Computed values

| Crystal | Symmetry | System | Theory | Result |
|---|---|---|---|---|
| niobium indium nitride (Nb2In2N) | P6_3/mmc, #194 | - | r2SCAN | volume 17.5 Å³ per atom |
| La8NiRh5 | I-4 | - | r2SCAN | density 7.73 g/cm³; energy above competing phases 1 meV/atom; cohesive energy 5.18 eV/atom; states at Fermi level 0.62 per eV per atom |
| lithium thallium fluoride (Li3TlF6) | P31c, #159 | gap: G0W0 | derived from HSE06, and from the Bethe-Salpeter equation (on r²SCAN's bands, from G0W0's gap), with any spin-orbit correction | photon energy of the first bright exciton, with its try's spin-orbit shift 5.54 eV |
| titanium molybdenum nitride (TiMoN2) | Pmmn, #59 | - | r2SCAN | root-mean-square Fermi velocity 3.39 10⁵ m/s; plasma frequency along a 2.16 eV; plasma frequency along b 2.32 eV; plasma frequency along c 2.38 eV |
| Ba4Pt | Cmmm | - | r²SCAN+rVV10, from the Fermi surface | mean plasma frequency 2.06 eV |
| Ga2CdGeAs4 | I-42m, #121 | temperature: 300 | Boltzmann equation in r²SCAN | mean lattice thermal conductivity in r2SCAN at 300 K 13.0 W/(m K); lattice thermal conductivity in its worst direction at 300 K by the Boltzmann equation in r2SCAN 12.70 W/(m K); ratio of the best direction's lattice thermal conductivity to the worst's at 300 K by the Boltzmann equation in r2SCAN 1.03; mean width of the phonons, as a share of their frequency, at 300 K by the Boltzmann equation in r2SCAN 0.81 %; share of the lattice thermal conductivity that is tunnelling between modes at 300 K by the Boltzmann equation in r2SCAN 0.92 % |
| copper magnesium aluminum sulfide (CuMg2AlS4) | Pmn2_1, #31 | - | r2SCAN | formation energy -1.31 eV per atom |
| calcium neodymium oxide (CaNdO2) | I4_1/amd, #141 | - | r2SCAN | bulk modulus 132 GPa |
| cesium gold chloride (Cs4Au3Cl) | I4/mmm, #139 | - | Boltzmann transport at a constant relaxation time (r²SCAN's bands fitted to HSE06's, with spin-orbit coupling) | conductivity mass with 10²¹ holes per cm³ at 600 K 1.31 mₑ; Seebeck coefficient with 10²¹ holes per cm³ at 600 K from the bands alone 111 μV/K; ratio of the best axis's peak power factor with electrons at 600 K to the worst axis's at that doping 25.1; ratio of the best axis's peak power factor with holes at 600 K to the worst axis's at that doping 3.1; complexity factor with 10²¹ electrons per cm³ at 600 K 1.4; complexity factor with 10²¹ holes per cm³ at 600 K 2.0 |
| titanium vanadium carbide (TiVC2) | Pmmn, #59 | - | linear response in PBEsol | electron-phonon coupling λ 0.62 |
| CdCrTe2 | I-42d | - | r2SCAN | magnetic moment 1.00 μB per atom |
| titanium niobium vanadium oxide (TiNbVO6) | Pc, #7 | - | derived from displacements and Berry phases for the dielectric response (r²SCAN) | mean frequency of the polar vibrations 185 cm⁻¹ |
| vanadium iron antimonide (V7Fe9Sb8) | F-43m, #216 | - | r2SCAN | largest atomic moment 3.19 μB; magnetisation 0.19 T; size of the spin polarisation at Fermi level 77 % |
| ordered Na1.5Li1.5As | Cmce, #64 | - | r2SCAN | volume 20.2 Å³ per atom |
| lead bismuth oxide (PbBi6O12) | P1, #1 | - | HSE06 | computed band gap 1.77 eV |
| LiHf2Ge2 | P4/mbm | - | PBEsol | formation energy -0.56 eV per atom |